Within rSCAN, Ti2MoC2 in P-6m2 is found to have a calculated band gap Eg of 0.0 eV.